Computed values

Q: What does r2SCAN+rVV10//rev-vdW-DF2 give for CO bound to the (001) face of β-Mo2N terminated by both molybdenum and nitrogen (remark: the same calculation in rev-vdW-DF2 missed its lab check on binding energies)?
A: The Gibbs free energy change on adsorption (harmonic) at 200 °C and 10 Pa is -0.97 eV, the Gibbs free energy change on adsorption (harmonic) at 300 °C and 10 Pa is -0.73 eV and the Gibbs free energy change on adsorption (harmonic) at 400 °C and 10 Pa is -0.49 eV.

Task: estimate the rev-vdW-DF2 result for Al(CH3O)(CH3)2 adspecies on the Al termination of Al3Ta(110) (remark: this method missed its lab check on binding energies).
Answer: Gibbs free energy change on adsorption (harmonic) at 200 °C and 10 Pa -0.53 eV, Gibbs free energy change on adsorption (harmonic) at 300 °C and 10 Pa -0.23 eV and Gibbs free energy change on adsorption (harmonic) at 400 °C and 10 Pa 0.06 eV

Task: estimate the rev-vdW-DF2 result for Cl adatom on Si-terminated tetragonal MoSi2(112) (remark: this method missed its lab check on binding energies).
Answer: Gibbs free energy change on adsorption (harmonic) at 200 °C and 10 Pa -2.80 eV, Gibbs free energy change on adsorption (harmonic) at 300 °C and 10 Pa -2.60 eV and Gibbs free energy change on adsorption (harmonic) at 400 °C and 10 Pa -2.40 eV

Task: estimate the rev-vdW-DF2 result for SiHCl3 adspecies on the Si termination of CoSi2(111) (remark: this method missed its lab check on binding energies).
Answer: Gibbs free energy change on adsorption (harmonic) at 200 °C and 10 Pa 0.80 eV, Gibbs free energy change on adsorption (harmonic) at 300 °C and 10 Pa 1.03 eV and Gibbs free energy change on adsorption (harmonic) at 400 °C and 10 Pa 1.26 eV

Task: estimate the rev-vdW-DF2 result for WF6 adsorbed on Si-terminated tetragonal WSi2(112) (remark: this method missed its lab check on binding energies).
Answer: Gibbs free energy change on adsorption (harmonic) at 200 °C and 10 Pa 0.16 eV, Gibbs free energy change on adsorption (harmonic) at 300 °C and 10 Pa 0.39 eV and Gibbs free energy change on adsorption (harmonic) at 400 °C and 10 Pa 0.61 eV

Q: What does r2SCAN+rVV10//rev-vdW-DF2 give for the HCl adsorbate on Mo(110) (remark: the same calculation in rev-vdW-DF2 missed its lab check on binding energies; some starts fell apart, so it may be short-lived)?
A: The Gibbs free energy change on adsorption (harmonic) at 200 °C and 10 Pa is 0.53 eV, the Gibbs free energy change on adsorption (harmonic) at 300 °C and 10 Pa is 0.72 eV and the Gibbs free energy change on adsorption (harmonic) at 400 °C and 10 Pa is 0.91 eV.

Q: What does r2SCAN+rVV10//rev-vdW-DF2 give for SiBr2(CH3)2 adsorbed on W(110) (remark: the same calculation in rev-vdW-DF2 missed its lab check on binding energies)?
A: The Gibbs free energy change on adsorption (harmonic) at 200 °C and 10 Pa is 0.22 eV, the Gibbs free energy change on adsorption (harmonic) at 300 °C and 10 Pa is 0.47 eV and the Gibbs free energy change on adsorption (harmonic) at 400 °C and 10 Pa is 0.72 eV.

Q: What does r2SCAN+rVV10//rev-vdW-DF2 give for adsorbed HF on the Ni-terminated (100) surface of δ-Ni2Si (axis convention b < a < c) (remark: the same calculation in rev-vdW-DF2 missed its lab check on binding energies)?
A: The Gibbs free energy change on adsorption (harmonic) at 200 °C and 10 Pa is 0.57 eV, the Gibbs free energy change on adsorption (harmonic) at 300 °C and 10 Pa is 0.77 eV and the Gibbs free energy change on adsorption (harmonic) at 400 °C and 10 Pa is 0.96 eV.

Task: estimate the RPBE//rev-vdW-DF2 result for PtCl2 adspecies on the Si-terminated (011) surface of PtSi (cell axes b < a < c) (remark: the same calculation in rev-vdW-DF2 missed its lab check on binding energies).
Answer: Gibbs free energy change on adsorption (harmonic) at 200 °C and 10 Pa -2.32 eV, Gibbs free energy change on adsorption (harmonic) at 300 °C and 10 Pa -2.07 eV and Gibbs free energy change on adsorption (harmonic) at 400 °C and 10 Pa -1.82 eV

Q: What does rev-vdW-DF2 give for CH3 adsorbate on the silicon-terminated (111) face of TiSi2 in the C54 structure (remark: this method missed its lab check on binding energies)?
A: The Gibbs free energy change on adsorption (harmonic) at 200 °C and 10 Pa is -0.93 eV, the Gibbs free energy change on adsorption (harmonic) at 300 °C and 10 Pa is -0.68 eV and the Gibbs free energy change on adsorption (harmonic) at 400 °C and 10 Pa is -0.44 eV.

Task: estimate the rev-vdW-DF2 result for AlF(ads) on IrAl(110) with Al/Ir termination (remark: this method missed its lab check on binding energies).
Answer: Gibbs free energy change on adsorption (harmonic) at 200 °C and 10 Pa -1.99 eV, Gibbs free energy change on adsorption (harmonic) at 300 °C and 10 Pa -1.75 eV and Gibbs free energy change on adsorption (harmonic) at 400 °C and 10 Pa -1.52 eV

Q: What does RPBE//rev-vdW-DF2 give for CpH adsorbed on Ni/Si-terminated NiSi(010) (axes b < a < c) (remark: the same calculation in rev-vdW-DF2 missed its lab check on binding energies)?
A: The Gibbs free energy change on adsorption (harmonic) at 200 °C and 10 Pa is 0.41 eV, the Gibbs free energy change on adsorption (harmonic) at 300 °C and 10 Pa is 0.70 eV and the Gibbs free energy change on adsorption (harmonic) at 400 °C and 10 Pa is 0.99 eV.

Task: estimate the r2SCAN+rVV10//rev-vdW-DF2 result for Al(N(CH3)2)2Cp adsorbed on the Al/Sc-terminated Al3Sc(111) surface (remark: the same calculation in rev-vdW-DF2 missed its lab check on binding energies).
Answer: Gibbs free energy change on adsorption (harmonic) at 200 °C and 10 Pa -0.56 eV, Gibbs free energy change on adsorption (harmonic) at 300 °C and 10 Pa -0.23 eV and Gibbs free energy change on adsorption (harmonic) at 400 °C and 10 Pa 0.10 eV

Q: What does optB88-vdW//rev-vdW-DF2 give for the CF3C(O)CCOH adsorbate on Ir(211) (remark: the same calculation in rev-vdW-DF2 missed its lab check on binding energies)?
A: The Gibbs free energy change on adsorption (harmonic) at 200 °C and 10 Pa is -2.64 eV, the Gibbs free energy change on adsorption (harmonic) at 300 °C and 10 Pa is -2.32 eV and the Gibbs free energy change on adsorption (harmonic) at 400 °C and 10 Pa is -1.99 eV.

Task: estimate the r2SCAN+rVV10//rev-vdW-DF2 result for N2H4 adsorbed on Ru(10-15) (remark: the same calculation in rev-vdW-DF2 missed its lab check on binding energies).
Answer: Gibbs free energy change on adsorption (harmonic) at 200 °C and 10 Pa -0.98 eV, Gibbs free energy change on adsorption (harmonic) at 300 °C and 10 Pa -0.72 eV and Gibbs free energy change on adsorption (harmonic) at 400 °C and 10 Pa -0.47 eV

Task: estimate the RPBE//rev-vdW-DF2 result for HCN(ads) on CoAl(110) with Al/Co termination (remark: the same calculation in rev-vdW-DF2 missed its lab check on binding energies).
Answer: Gibbs free energy change on adsorption (harmonic) at 200 °C and 10 Pa -0.21 eV, Gibbs free energy change on adsorption (harmonic) at 300 °C and 10 Pa 0.05 eV and Gibbs free energy change on adsorption (harmonic) at 400 °C and 10 Pa 0.30 eV